First-principles data

Task: estimate the PET-MAD-S 1.6 (machine-learned potential) result for trigonal CdHgSeTe (P3m1, No. 156) (remark: without LO-TO splitting).
Answer: ω_max(Γ) 160 1/cm

Task: estimate the DFT-PBE result for tetragonal FeCu₃ (P4/mmm, No. 123) (remark: without LO-TO splitting).
Answer: ω_max(Γ) 253 1/cm

Q: What does MACE-MPA-0 (machine-learned potential) give for trigonal MgSn₂Br₆ (P3̄1m, No. 162) (remark: without LO-TO splitting)?
A: The ω_max(Γ) is 157 1/cm.

Task: estimate the PET-OMat-S (machine-learned potential) result for orthorhombic OsRuB₄ (Pmm2, No. 25) (remark: without LO-TO splitting).
Answer: ω_max(Γ) 808 1/cm